Computed values

When the monoclinic KCaCdAlS4(1 0 1) surface (space group Pc) is calculated with r2SCAN, the surface energy is 0.51 J/m2. When the orthorhombic Cs2TlAs3P4(1 0 1) surface (space group Cmc21) is calculated with r²SCAN+rVV10, the surface energy is 0.27 J/m2. We ran r2SCAN on the (011) surface of Hf2Nb5Tc (space group Pmm2) and found that its surface energy is 2.29 J/m2. We ran r²SCAN+rVV10 on the (1 1 1) surface plane of triclinic (C2H6)(CH4)(HCl)2(PCl2F) (space group P1) and found that its surface energy is 0.08 J/m2. We ran r²SCAN+rVV10 on the trigonal Hg3Mo8Se16(0001) surface (space group P-3m1) and found that its surface energy is 0.18 J/m2. When the monoclinic (S4)(S6)(As4O6)2(0 1 0) surface (space group Cm) is calculated with r²SCAN+rVV10, the surface energy is 0.13 J/m2. When the orthorhombic Mg2SnGeN4(1 1 0) surface (space group Pmn21) is calculated with r2SCAN, the surface energy is 1.70 J/m2. When the rhombohedral Sb4TeSe5(10-14) surface (space group R-3m) is calculated with r²SCAN+rVV10, the surface energy is 0.36 J/m2. We ran r²SCAN+D4 on the (0001) surface of Y2Hg9Ge4F24 (space group P-3) and found that its surface energy is 0.16 J/m2. We ran r2SCAN on the (10-14) surface of LiScS2 (space group R-3m) and found that its surface energy is 0.51 J/m2. We ran r2SCAN on the monoclinic ReOsGaAl2Si(1 1 -1) surface (space group C2) (remark: may be polar) and found that its surface energy is 2.14 J/m2. We ran r2SCAN on the trigonal YTiTaO6(11-22) surface (space group P312) and found that its surface energy is 1.09 J/m2. When the (211) surface of Ga2GeSe (space group I-42d) is calculated with r²SCAN+rVV10, the surface energy is 0.81 J/m2. When the cubic K2NbSbO6(1 1 0) surface (space group Fm-3m) is calculated with r2SCAN, the surface energy is 1.25 J/m2. We ran r²SCAN+rVV10 on the cubic Cu2O(2 2 1) surface (space group Pn-3m) and found that its surface energy is 1.05 J/m2. We ran r2SCAN on the (110) surface of Ga4Sb3As (space group I-42m) and found that its surface energy is 0.58 J/m2. We ran r²SCAN+rVV10 on the (110) surface of TlGeO3 (space group Pm-3m) (remark: perhaps lowered by a distortion) and found that its surface energy is 0.83 J/m2. When the orthorhombic Ca2OCl2(0 1 0) surface (space group Ibam) is calculated with r2SCAN, the surface energy is 0.42 J/m2. We ran r2SCAN on the double perovskite Sr2ScSbO6(1 1 2) surface (space group P21/c) and found that its surface energy is 1.43 J/m2. We ran r2SCAN on the monoclinic Ca3N2(1 0 0) surface (space group C2/m) and found that its surface energy is 0.77 J/m2. When the monoclinic Pt8Si3B(1 1 1) surface (space group Cm) is calculated with r2SCAN, the surface energy is 1.54 J/m2. We ran r2SCAN on the (001) surface of TaNbNi8 (space group P4/m) (no spin) and found that its surface energy is 2.61 J/m2. When the orthorhombic Nb6IrSi(0 1 0) surface (space group Pmna) is calculated with r2SCAN, the surface energy is 2.47 J/m2. We ran r2SCAN on the (01-12) surface of Li3YAs2 (space group P-3m1) and found that its surface energy is 0.77 J/m2. We ran r2SCAN on the (105) surface of Re2OsAl2 (space group I4/mmm) and found that its surface energy is 2.69 J/m2. When the rhombohedral AlGeSe(0001) surface (space group R-3m) is calculated with r²SCAN+D4, the surface energy is 0.10 J/m2. When the (111) surface of (C2H6)(CH4)(HCl)2(PClF2) (space group P1) is calculated with r²SCAN+rVV10 (remark: perhaps lowered by a distortion), the surface energy is 0.09 J/m2. We ran r2SCAN on the orthorhombic NaLaRh2O6(1 1 1) surface (space group Pmn21) and found that its surface energy is 1.35 J/m2. When the orthorhombic YbMgB24C4(1 0 1) surface (space group Imm2) is calculated with r2SCAN, the surface energy is 2.46 J/m2. When the hexagonal YCuZn4(30-31) surface (space group P-6m2) is calculated with PBEsol, the surface energy is 1.50 J/m2. When the trigonal KBaCu2Sb2(0001) surface (space group P-3m1) is calculated with r²SCAN+rVV10, the surface energy is 0.53 J/m2. We ran r2SCAN on the rhombohedral Ti3ON(01-15) surface (space group R-3) and found that its surface energy is 2.16 J/m2.